compound  space group  system  functional  result
WNbO4  Pm, #6  -  rVV10  electronic DOS in a window of about ±0.4 eV centered on the Fermi energy 0.446 states/eV per atom; Γ-point frequency of the computational cell's topmost phonon branch 692.2 1/cm
Al3Co8C  P422, #89  lattice parameters set to W8Al3C values  BEEF-vdW  electronic DOS in a window of about ±0.4 eV centered on the Fermi energy 1.410 states/eV per atom; spin polarization near EF -72.26 %; highest spin magnetic moment among all atomic sites 1.589 Bohr magnetons